Simulation summary

reaction NiCl2* + Si* → NiCl* + SiCl* on Si-terminated NiSi2(111) precovered with 15.6 Si per nm², periodic surface cell of 1.15 square nanometres
functional: RPBE//rev-vdW-DF2
remark: this method puts whole depositions too far uphill; an adsorbed state may be short-lived; it may split as it lands; the surface itself rearranges
reaction energy E_rxn, non-interacting separate adsorbates: -0.66 eV